DFT results

[DFT-r2SCAN] tin-doped Ga2O3 in the α (R-3c) phase (Sn on 6.25% of Ga sites, 2.6×10²¹ Sn atoms per cm³), periodic charge-neutral doping, pristine r2SCAN lattice constants, SOC not included (remark: not checked against measurements): shift of the valence band maximum on doping, referenced to the host atomic cores = -0.102 eV, band-unfolding weight of the VBM state = 97 %, Sn share of the VB edge = 0.3 %, change in CBM energy due to doping, with the host atom cores as reference = -0.232 eV, CBM spectral weight = 98 %, atom-projected weight of Sn at the conduction band edge EC = 7.4 %
[DFT-HSE06] sapphire (aluminium oxide), Ca_Al-N_O pair, charge +1, spin 1/2, about C1 symmetry, nucleus: O with 3 Al at 1.85 to 2.13 Å, 2.18 Å from the atom with the most spin (remark: this charge is never the stable one): ¹⁷O Fermi contact term = -97.3 MHz, axial component of the ¹⁷O hyperfine tensor, (A∥ − A_iso)/2 = -42.3 MHz, ¹⁷O NQCC = 3.57 MHz, asymmetry parameter η = 0.73, integrated spin magnetization in the atom's Voronoi volume = 0.251 electrons, local s-channel spin population (PAW-sphere projection) = 0.013 electrons
[RPBE on r²SCAN geometries] GaN(0001), with three Cl for every four top Ga atoms, recoil ejection of GaCl from the surface, kick along the outward normal to the group GaCl as a whole with ligands that it shared with its neighbours, which has 3 Ga-N, 1 Ga-Cl and 1 Cl-Ga bonds to the surface and whose Ga lies 2.12 Å below the highest atom, 1.05 nm² cell at 0 K (remark: not checked against measurements): unrelaxed removal energy of neutral GaCl (all atoms fixed) = 5.67 eV
[HSE06 ΔSCF on r²SCAN+rVV10 geometries] β-Si3N4(0001) (6.0 NH2/nm², 6.0 NH/nm²), O atom (in a molecule with no bond to the surface; bonded to C and Si; accepting an H bond from N; one of 3 alike) of intact adsorbed SiPh(OMe)3, adsorbate coverage of 0.67 per nm² (remark: not checked against measurements): core-level O 1s binding-energy shift (relative to O bonded to C and Si in gaseous SiPh(OMe)3) = -0.77 eV
[r²SCAN+rVV10] Zr-doped wurtzite ZnO with Zr on 4.17% of cation sites and charge-compensating vacancies on 4.17% of cation sites, stress-free, Zn44Zr2O48 SQS supercell, one configuration, monodomain (remark: this method missed its lab check): piezo coefficient d33 = 17.5 pm/V, piezo coefficient d31 = -8.1 pm/V, piezo coefficient d15 = -14.6 pm/V, effective thin-film piezoelectric constant d33,f, clamped in plane, along c = 7.59 pm/V
[DFT-HSE06] free-standing TiS3 monolayer with an Ti adatom: q_max (stable charge states) = 1 e, lowest stable charge state = 0.00 e
[ωB97M-V//r²SCAN+rVV10] bare (0001) surface of hexagonal La2O3, reaction La* + 3 HCl(g) + pyridine(g) → La vacancy holding 3 H + LaCl3(py)(g) (py = pyridine) at a top La atom (originally bonded to 6 O), 1.20 nm² supercell (remark: not checked against measurements): total reaction energy per atom removed = -2.33 eV
[r²SCAN on HSE06 geometries] rutile germanium oxide, Y_Ge, charge 0, spin 1/2, about Cs symmetry, nucleus: Ge with 6 O at 1.87 to 1.92 Å, 3.22 Å from the atom with the most spin (remark: the isotropic part lacks core polarization): isotropic ⁷³Ge hyperfine constant = 1.92 MHz, anisotropic ⁷³Ge hyperfine coupling constant b (A∥ = a + 2b) = -0.04 MHz
[DFT (LDA)] bilayer of MoSiGeN4 (N-Ge-N-Mo-N-Si-N from the bottom) on MoSi2N4 in AbBcBbA BaAcAaB stacking, anion positions in capital letters, lowest plane first, strained to remove the lattice mismatch (remark: not checked against measurements): interlayer spacing d (between the facing atomic planes) = 2.799 Å, electrostatic potential difference (vacuum above minus vacuum below) = 644.3 mV, rigid-layer shear mode frequency = 23.8 cm^-1, layer-breathing phonon frequency with the layers treated as rigid = 31.2 cm^-1
[DFT-r2SCAN] magnesia, Pb_Mg, defect charge of +2: distance of the lead atom from its nominal lattice position = 0.00 Å
[rev-vdW-DF2] reaction NiCp(NO)* → Ni(NO)* + (Cp)* on Ni-terminated δ-Ni2Si(100) (axes b < a < c) precovered with 7.6 H per nm², supercell area of 1.05 nm² (remark: this method missed its lab check on clean surfaces' barriers; the layer rearranges into a higher form than its reference, and a lower one may exist; the barrier may be too high, as the path starts above the reactants' lowest state): Ea from the adsorbed reactant = 1.53 eV
[DD-r²SCAN] monoclinic ZrO2 [P21/c], Tc on Zr's site, net spin 2 μB at charge +1 and 3 μB at charge 0 (remark: such values missed their lab check): Eem for electron capture at q = +1 (vertical, if radiative) = 2.26 eV, vertical absorption energy for exciting an electron from the defect at charge 0 to the conduction band = 5.19 eV
[DD-PBE0 on HSE06 geometries] wurtzite AlN [P63mc], Ga on Al's site next to Y on Al's site, charge +1, spin 1/2, about C1 symmetry, nucleus: Y with 5 N at 2.14 to 2.85 Å, part of the defect, 2.2 Å from the atom with the most spin: integrated spin magnetization in the atom's Voronoi volume = 0.053 electrons
[r²SCAN+rVV10] initially bare Ir(100), after adsorbing 3.4 Br per nm², 1.18 nm² cell: mean net atomic charge (Bader) of added Br with 2 Ir neighbors = -0.26 e, mean Br-Ir bond distance for added Br coordinated to 2 Ir = 2.512 Å
[r²SCAN (VASP)] scandium trialuminide [Pm-3m], Pd substituting for Sc at the (111) antiphase boundary, with a 1/2[1-10] translation across the fault, measured from the value at its bulk site (remark: not checked against measurements; the reference site may not be converged; a lower structure may be missing): segregation energy at a site with 11 aluminum and 1 scandium neighbours, 1.2 Å from the fault centre = -0.720 eV, relative energy of the site adjacent to 12 aluminum atoms at a distance of 3.5 Å from the middle of the fault = -0.107 eV, relative energy of the site adjacent to 12 aluminum atoms at a distance of 5.9 Å from the middle of the fault = 0.080 eV, relative energy of the site adjacent to 12 aluminum atoms at a distance of 8.3 Å from the middle of the fault = -0.080 eV
[PBE0-D3(BJ)//ωB97X-D3(BJ)] gas-phase dissociative ionization e⁻ + NbO(OH)(OiPr)2 → NbO(OH)(OiPr)⁺ + OiPr + 2 e⁻ (remark: not checked against measurements): minimum energy thermochemically required for the reaction at 0 K = 11.77 eV